Formula	Case	Functional	Remark	Electron-impact ionization rate coefficient (Maxwellian electrons, kT = 2 eV) [m³/s]	Electron-impact ionization rate coefficient (Maxwellian electrons, kT = 3 eV) [m³/s]	Electron-impact ionization rate coefficient (Maxwellian electrons, kT = 5 eV) [m³/s]	Electron-impact ionization rate coefficient (Maxwellian electrons, kT = 10 eV) [m³/s]
gaseous TiMeF2	name: difluoro(methyl)titanium	binary-encounter-Bethe (BEB) theory on G0W0 levels//ωB97X-D3(BJ)	not checked against measurements	1.6e-16	1.3e-15	9.5e-15	5.4e-14